Calculated properties

compound	space group	case	theory	remark	result
GaN	P63mc	interstitial Cu at the threading mixed (a+c) dislocation, Burgers vector 1/3⟨11-23⟩, line along [0001], glide plane (1-100), lowest core structure found, one defect per 10.4 Å of line	r²SCAN	this method missed its lab check in Si; the core shifts or is rebuilt, so it depends on the defects' spacing; may not be converged with the cell's size; the clean core glided as it trapped holes	binding energy to the dislocation (positive if they attract, Fermi level 0.5 eV above the valence band) 3.79 eV; binding energy to the dislocation (positive if they attract, Fermi level 1.99 eV above the valence band) 4.89 eV
SiC	P6$_{3}$mc	substitutional Sn on the Si site at the C core of the basal 90° Shockley partial dislocation, 4H polytype, Burgers vector 1/3⟨1-100⟩, line along ⟨11-20⟩, glide plane (0001), core structure: glide set, with the double-period reconstruction, one defect per 12.3 Å of line	HSE06 on r²SCAN geometries	the same calculation in r2SCAN missed its lab check in Si	binding energy to the dislocation (positive if they attract, Fermi level 0.49 eV above the valence band) 0.96 eV; binding energy to the dislocation (positive if they attract, Fermi level 2.91 eV above the valence band) 0.96 eV
Si	Fd$\bar{3}$m	Bi substituting for Si at the interstitial-type Frank partial, Burgers vector 1/3⟨111⟩, line along ⟨110⟩, fault plane (111), core structure: 5/7 ring, with every atom fourfold, one defect per 15.4 Å of line	r²SCAN	this method missed its lab check	binding energy to the dislocation (positive if they attract, Fermi level 0.16 eV above the valence band) 0.78 eV; binding energy to the dislocation (positive if they attract, Fermi level 0.42 eV above the valence band) 0.80 eV
Ge	Fd-3m	Si on Ge's site at the 30° Shockley partial, Burgers vector 1/6⟨112⟩, line along ⟨110⟩, glide plane (111), core structure: glide set, with its core atoms paired along the line, one defect per 16.1 Å of line	dielectric-dependent r²SCAN hybrid on r²SCAN geometries	the same calculation in r2SCAN missed its lab check in Si; an electronic state is unsure	binding energy to the dislocation (positive if they attract, charge 0) 0.06 eV
Ru	P6$_{3}$/mmc	Cu substituting for Ru at an ⟨a⟩-type edge dislocation on the prismatic plane, Burgers vector 1/3⟨11-20⟩, line along [0001], glide plane (1-100), one defect per 8.5 Å of line	GGA-PBEsol	the same calculation in r2SCAN missed its lab check in other metals	binding energy to the dislocation (positive if they attract) 0.86 eV
Mo	Im-3m	Ge on Mo's site at the 1/2⟨111⟩ screw dislocation, Burgers vector 1/2⟨111⟩, line along ⟨111⟩, one defect per 8.1 Å of line	GGA-PBEsol	the same calculation in r2SCAN missed its lab check in other metals	binding energy to the dislocation (positive if they attract) 0.63 eV
W	Im$\bar{3}$m	F interstitial at the 1/2⟨111⟩ 71° mixed dislocation, Burgers vector 1/2⟨111⟩, line along ⟨111⟩, glide plane (110), one defect per 8.2 Å of line	RPBE on PBEsol geometries	the same calculation in r2SCAN missed its lab check	binding energy to the dislocation (positive if they attract) 3.68 eV
GaAs	F$\bar{4}$3m	Fe substituting for Ga at the As core of a 30° Shockley partial, Burgers vector 1/6⟨112⟩, line along ⟨110⟩, glide plane (111), core structure: glide set, with its core atoms paired along the line, one defect per 16.0 Å of line	r²SCAN	this method missed its lab check in Si; includes the potential of a charged line, which depends on the cell	binding energy to the dislocation (positive if they attract, Fermi level 0.1 eV above the valence band) 0.25 eV; binding energy to the dislocation (positive if they attract, Fermi level 0.65 eV above the valence band) 0.55 eV
Cu	Fm$\bar{3}$m	Ag_Cu at the 1/2⟨110⟩ edge dislocation, Burgers vector 1/2⟨110⟩, line along ⟨112⟩, glide plane (111), one defect per 8.7 Å of line	r²SCAN on PBEsol geometries	this method missed its lab check	binding energy to the dislocation (positive if they attract) 0.29 eV
Rh	Fm$\bar{3}$m	substitutional Al (Rh site) at the 1/2⟨110⟩ dislocation of 60° character, Burgers vector 1/2⟨110⟩, line along ⟨110⟩, glide plane (111), one defect per 8.0 Å of line	GGA-PBEsol	the same calculation in r2SCAN missed its lab check in other metals	binding energy to the dislocation (positive if they attract) 0.24 eV